DFT results

Formula	Space group	Theory	Result
CrFe3Rh12	P4/mmm	r²SCAN	mean net atomic charge of Cr from Bader analysis 1.04 e; mean net atomic charge of Fe from Bader analysis 0.78 e; mean net atomic charge of Rh from Bader analysis -0.28 e
CeMo2SbO9	No. 15	r²SCAN+U	zz component of the Sb electric-field-gradient tensor in its principal axis system -40.1 ×10²¹ V/m²; ηQ(Sb) 0.06; size of the Sb NMR quadrupolar coupling CQ 526 MHz; max. NQR freq. (Sb) 158 MHz
C13H10F2N2O3	No. 2	r²SCAN+rVV10	electron occupation of the 2p subshell per nitrogen atom 3.9; DOS-weighted average of E − E_VBM over occupied N 2p states -4.42 eV; electron occupation of the 2p subshell per fluorine atom 5.3; DOS-weighted average of E − E_VBM over occupied F 2p states -5.44 eV
CsRb2ZrCl8	No. 10	r²SCAN+rVV10	enthalpy of formation -2.14 eV atom⁻¹